{"formula": "a regular Si-O bond near the interface of nitrided SiO2 on Si(001)", "case": "0.9 Å into the amorphous SiO2 from interface 1, total charge 0, reaction: among the atoms of Si-O + H2, a step that breaks H-H and forms Si-H and O-H", "xc": "r2SCAN+rVV10", "remark": "one path at one site in one model; a more direct path may be much lower; a higher saddle may be missing; not checked against measurements", "E_a,fwd [eV]": 2.91, "reverse activation energy [eV]": 0.60}